{"compound": "Ga3NbTi4", "space_group": "I4/mmm", "method": "PET-OMAD-S (machine-learned potential)", "VRH shear modulus G [GPa]": 29.63, "E_VRH [GPa]": 82.28, "elastic modulus C11 [GPa]": 197.6, "elastic modulus C12 [GPa]": 48.57, "elastic modulus C13 [GPa]": 119.0, "elastic modulus C33 [GPa]": 138.3}
{"compound": "ordered Sn0.4375Ge0.4375Si0.125", "space_group": "P3m1", "system": "V_Ge⁰ defect (site 7 of 7), pure-element reservoirs, 48-atom supercell", "method": "r²SCAN+D3(BJ)-ATM", "remark": "doubtful", "E_form [eV]": 1.65}
{"compound": "Al2Co3Ni", "space_group": "P4/mmm", "method": "PET-OMat-S (machine-learned potential)", "mean atomic volume [Å^3/atom]": 11.4}
{"compound": "In3Pd12Pt", "space_group": "P4/mmm", "method": "r²SCAN+SOC", "density of states within about 0.4 eV of the Fermi energy [states/eV per atom]": 0.855}
{"compound": "Nb2Co3Al", "space_group": "P63/mmc", "system": "(10-10) surface, 8.4 Å film", "method": "HSEsol", "calculated band-gap energy [eV]": 0.00}
{"compound": "TeSeF", "space_group": "P-1", "system": "2D sheet, 1 monolayer", "method": "rVV10", "cleaving energy [J/m2]": 0.42}
{"compound": "Ca3PBrCl2", "space_group": "P4/mmm", "method": "PBEsol", "E_form [eV per atom]": -2.00}
{"compound": "Ni3Fe2Mn(100) surface", "space_group": "C2/m", "system": "3.7 Å thin film", "method": "PET-OMat-S (machine-learned potential)", "surface energy γ [J/m2]": 2.43}
{"compound": "AlInCu2S2Se2(100) surface", "space_group": "C2", "system": "5.5 Å thin film", "method": "LDA", "ionization potential (IP) [eV]": 5.01}
{"compound": "ScAu2Zn2Ga", "space_group": "P-3m1", "system": "(10-10) surface, 11.6 Å film", "method": "r2SCAN", "density of states within about 0.2 eV of the Fermi energy [states/eV per atom]": 0.374}
{"compound": "PtWNb14", "space_group": "Cmmm", "system": "Mo_Nb defect (site 3 of 6), substituted fraction x = 1/28", "method": "r2SCAN", "energy of substitution [eV]": -0.19}
{"compound": "As8Se3", "space_group": "R-3m", "system": "S_Se defect (6-fold site), substituted fraction x = 1/12", "method": "rVV10", "density of states within about 0.4 eV of the Fermi energy [states/eV per atom]": 0.115}